Simulation summary

Q: What does PBE+D3 give for Bi₃SbTe₆ (R3m) (biaxial ε∥ = -2.4%, (0001) plane)?
A: The calculated Eg^dir is 0.321 eV.